Computed values

compound	case	functional	remark	log10 of the rate per empty site in s⁻¹ for gas-phase reactant at 1 Torr crossing the barrier at 25 °C	log10 of the rate per empty site in s⁻¹ for gas-phase reactant at 1 Torr crossing the barrier at 250 °C	log10 of the rate per empty site in s⁻¹ for gas-phase reactant at 1 Torr crossing the barrier at 600 °C	log10 of the unimolecular rate constant in s⁻¹ at 25 °C, adsorbed state to transition state	log10 of the unimolecular rate constant in s⁻¹ at 250 °C, adsorbed state to transition state	log10 of the unimolecular rate constant in s⁻¹ at 600 °C, adsorbed state to transition state
H-terminated Si(100)-(2×1), one H per dimer atom	etch step (*Si)2Si(OH)2 + HF(g) → (*Si)SiF(OH)2 + *SiH (HF breaking the Si-Si back bond; once the site has reacted with 1 H2O), simulation cell with a 1.18 nm² cross-section parallel to the surface	transition-state theory on HSE06-D3(BJ)//r2SCAN+rVV10	r2SCAN+rVV10 missed its lab check on barriers	-17.6	-9.0	-4.3	-13.4	-2.3	3.6